Calculated properties

HSE gives an O vacancy with 2 F atoms added near the interface between HfSiO4 and Si(001) (in amorphous HfSiO4, 0.4 Å from interface 1, where the upper (001) face of Si meets HfSiO4) (remark: one site in one model) a total spin magnetization in charge state 0 of 0.00 Bohr magnetons. HSE06+D3(BJ) gives an O vacancy near the a-Al2O3/SnO(001) interface (a-Al2O3 side, 4.9 Å from interface 2, site with 3 Al nearest neighbors) (remark: one site in one model) a total spin magnetization in charge state +2 of 0.00 Bohr magnetons and a shortest Al-Al distance across the vacancy in charge state +2 of 3.25 Å. r2SCAN+rVV10 gives one Cl2 molecule on free-standing graphene with a six-atom pore (one ring) (in a dissociated chemisorbed configuration) (remark: one such state, which may not be the lowest) a net magnetic moment of 0.00 Bohr magnetons, a largest antiparallel local magnetic moment (magnitude, within the PAW sphere) of 0.55 Bohr magnetons and a m_max in the PAW sphere of 0.55 Bohr magnetons. HSE gives Ga at the Si site near the Si3N4-on-GaN polar-face interfaces (4.0 Å into amorphous Si3N4 from interface 1 (Ga face, (0001), of GaN), site bonded to 4 N) (remark: one site in one model) a total spin magnetization in charge state 0 of 1 Bohr magnetons, a distance from the Ga atom to its nearest bonded neighbor, N, in the 0 charge state of 1.811 Å, an IAO charge of the Ga atom, charge state 0 of 0.89 e and a max. Hirshfeld spin per atom (N, q = 0) of 0.55 Bohr magnetons. HSE gives Si-for-Ge substitution in suspended single-layer GeS with puckered (phosphorene-like) structure (remark: such sites, shapes and spins missed their lab check) a total magnetic moment (spin only) in charge state -2 of 0.0 Bohr magnetons, a nearest-neighbor distance of the Si atom (to S) in the -2 charge state of 2.11 Å and an atomic charge of Si by Bader partitioning, total charge -2 of 1.71 e. HSE predicts that a Ge dangling bond (backed by three O) with added NH2 near the interface of GeO2 on Ge(001) (3.6 Å deep in a-GeO2, measured from interface 2) (remark: one site in one model) has a total spin magnetization in charge state 0 of 0.00 Bohr magnetons. HSE predicts that Ta_Hf defect near the interface between amorphous HfO2 and the amorphous SiO2 beneath it (a-HfO2 side, 0.1 Å from interface 2, site with 7 O nearest neighbors) (remark: one site in one model) has a total spin magnetization in charge state -4 of 1 Bohr magnetons, a distance from the Ta atom to its nearest bonded neighbor, O, in the -4 charge state of 1.897 Å, an IAO charge of the Ta atom, charge state -4 of 1.12 e and a max. Hirshfeld spin per atom (Ta, q = -4) of 0.57 Bohr magnetons. HSE06+D3(BJ) predicts that a Se vacancy with added Cl near the interface of amorphous HfO2 on monolayer WSe2 (1.6 Å into the monolayer WSe2 from interface 1) (remark: one site in one model) has a total spin magnetization in charge state 0 of 1 Bohr magnetons, a distance from the Cl atom to its nearest bonded neighbor, W, in the 0 charge state of 2.507 Å, an IAO charge of the Cl atom, charge state 0 of -0.22 e and a max. Hirshfeld spin per atom (W, q = 0) of 0.68 Bohr magnetons. HSE predicts that a near-interface O vacancy with added SH, for a-SiO2 on a-InGaZnO4 (1.3 Å deep in a-InGaZnO4, measured from interface 1) (remark: one site in one model; the passivant doesn't stay bonded at the defect) has a total spin magnetization in charge state +2 of 1 Bohr magnetons and a max. Hirshfeld spin per atom (S, q = +2) of 0.72 Bohr magnetons. HSE gives a Si vacancy near the SiO2/Si(111) interface (Δz = 8.0 Å into Si from interface 1, site with coordination 4 (all Si)) (remark: one site in one model) a total spin magnetization in charge state -1 of 1 Bohr magnetons, a shortest Si-Si distance across the vacancy in charge state -1 of 2.81 Å and a max. Hirshfeld spin per atom (Si, q = -1) of 0.26 Bohr magnetons. HSE gives a P vacancy near the Al2O3/In-terminated InP(001) interface (d = 2.0 Å from interface 1 on the InP side, upper InP (001) face with cation termination contacting Al2O3, 4×In coordination) (remark: one site in one model) a total spin magnetization in charge state +3 of 0.00 Bohr magnetons and a shortest In-In distance across the vacancy in charge state +3 of 4.98 Å. HSE06+D3(BJ) predicts that W substituting for Hf near the interface of amorphous HfO2 on single-layer WS2 (a-HfO2 side, 2.3 Å from interface 1, site with 6 O nearest neighbors) (remark: one site in one model) has a total spin magnetization in charge state 0 of 0.00 Bohr magnetons, a distance from the W atom to its nearest bonded neighbor, O, in the 0 charge state of 1.796 Å and an IAO charge of the W atom, charge state 0 of 1.48 e. HSE predicts that P_Si–H complex near the interface of HfO2/SiO2 on Si0.75Ge0.25(001) strained to Si (7.3 Å into Si0.75Ge0.25 from interface 1 (top (001) face of Si0.75Ge0.25, in contact with SiO2)) (remark: one site in one model; the passivant doesn't stay bonded at the defect) has a total spin magnetization in charge state +2 of 0.00 Bohr magnetons. HSE predicts that O interstitial near the amorphous HfO2/amorphous InGaZnO4 interface (interface 1, 1.1 Å into a-InGaZnO4, bonds to 1 Hf + 1 O + 1 Zn (q = +2) and to 2 In + 1 Zn (q = -2)) (remark: one site in one model; the defect moves or rebonds away from this site) has a total spin magnetization in charge state 0 of 0.00 Bohr magnetons, a distance from the O atom to its nearest bonded neighbor, Zn, in the 0 charge state of 2.027 Å and an IAO charge of the O atom, charge state 0 of -0.95 e. HSE gives a regular O atom (as a self-trapping site) near the interface of amorphous Al2O3 on amorphous InGa3Zn2O8 (a-Al2O3 side, 1.9 Å from interface 2, site with 2 Al nearest neighbors) (remark: one site in one model) a total spin magnetization in charge state +1 of 1 Bohr magnetons and a max. Hirshfeld spin per atom (O, q = +1) of 0.48 Bohr magnetons. HSE predicts that a Ga vacancy with added 2 H near the interface of Al2SiO5 on GaN(0001) (3.5 Å into the GaN from interface 1, the Ga face, (0001), of GaN against Al2SiO5) (remark: one site in one model) has a total spin magnetization in charge state -1 of 0.00 Bohr magnetons.